Within r²SCAN molecular dynamics, the recoil ejection of HfBr from the surface of hydroxylated monoclinic HfO2(001), with 7.6 bridging OH per nm², then modified (OH replaced by Br: 5.7 per nm²) (kick along the outward normal to the group HfBr as a whole with ligands that it shared with its neighbours, which has 4 Hf-O, 1 Hf-Br and 1 Br-Hf bonds to the surface and whose Hf lies 2.67 Å below the highest atom, 1.06 nm² cell at 0 K, one trajectory after a recoil of 15.82 eV, the departing fragment being the kicked atoms with any ligands that hung on them, less any that have broken away) (remark: may be off, as the trajectory didn't conserve energy well) is found to have an E_kin,n of the outgoing fragment at 167.8 fs of 1.88 eV, an E_kin,n of the outgoing fragment at 214.3 fs of 1.27 eV, an E_kin,n of the outgoing fragment at 274.3 fs of 0.76 eV, an E_kin,n of the outgoing fragment at 332.8 fs of 0.84 eV, an E_kin,n of the outgoing fragment at 424.3 fs of 0.64 eV and an E_kin,n of the outgoing fragment at 487.3 fs of 0.56 eV.

The recoil ejection of AlO from the surface of initially clean Al(110) with 1.1 O atoms added per nm² (kick along the outward normal to the group AlO as a whole with ligands that it shared with its neighbours, which has 6 Al-Al and 2 O-Al bonds to the surface and whose Al lies 0.43 Å below the highest atom, 0.90 nm² cell at 0 K, one trajectory after a recoil of 6.105 eV, the departing fragment being the kicked atoms with any ligands that hung on them, less any that have broken away) was studied in r²SCAN molecular dynamics, where its E_kin,n of the outgoing fragment at 103.42 fs equals 1.19 eV, its E_kin,n of the outgoing fragment at 127.47 fs equals 0.55 eV and its E_kin,n of the outgoing fragment at 186.27 fs equals 0.09 eV.